First-principles data

1. amorphous In-Ga-Zn oxide (In:Ga:Zn = 5:1:3), O atom (bonded to 3 In; 3.86 Å from the defect) at an O vacancy holding one H (charge +1; as H on metal; the missing O was bonded to 3 In and 1 Zn; nearest metals In at 2.0 Å, In at 2.4 Å, In at 2.5 Å, Zn at 2.9 Å and In at 3.4 Å): r²SCAN (remark: such values missed their lab check; a learned potential made the glass; the structure isn't a minimum in HSE06) ¹⁷O NMR quadrupolar coupling parameter C_Q 6.34 MHz, quadrupolar asymmetry 0.45
2. amorphous phase of In-Ga-Zn-O with 1:3:6 cation stoichiometry, O atom (bonded to 1 In, 1 Ga and 2 Zn; to 1 In, 1 Ga and 1 Zn without the defect; 2.59 Å from the defect) at an O vacancy holding one H (charge -1; as H on metal; the missing O was bonded to 2 Ga and 2 Zn; nearest metals Ga at 1.3 Å, Zn at 1.8 Å, Zn at 2.0 Å, Zn at 3.1 Å and Ga at 3.6 Å): HSE06 on r2SCAN geometries (remark: such values missed their lab check; a learned potential made the glass; metals trap two of the electrons, and in HSE06 such forms are almost never as stable as charge +1; includes a lasting rearrangement of the glass) ¹⁷O NMR quadrupolar coupling parameter C_Q -2.86 MHz
3. amorphous phase of In-Ga-Zn-O with 1:1:2 cation stoichiometry, O atom (bonded to 1 In, 1 Ga and 2 Zn; 2.74 Å from the defect) at an O vacancy holding one H (charge +1; as H on metal; the missing O was bonded to 2 Ga and 1 Zn; nearest metals Ga at 1.7 Å, Ga at 1.9 Å, Zn at 2.0 Å, In at 3.2 Å and Zn at 3.4 Å): r²SCAN (remark: such values missed their lab check; a learned potential made the glass) ¹⁷O NMR quadrupolar coupling parameter C_Q -2.73 MHz, quadrupolar asymmetry 0.78
4. InGaZnO4 (amorphous, low density, 5.53 g/cm³), O atom (bonded to 1 Ga and 2 Zn; 3.81 Å from the defect) at an O vacancy (charge +2; the missing O was bonded to 1 In, 2 Ga and 1 Zn; nearest metals Ga at 2.1 Å, Ga at 2.2 Å, In at 2.5 Å, Zn at 2.8 Å and Ga at 3.7 Å): HSE06 on r2SCAN geometries (remark: such values missed their lab check; a learned potential made the glass; the sign means little, as η is near 1) ¹⁷O NMR quadrupolar coupling parameter C_Q 4.32 MHz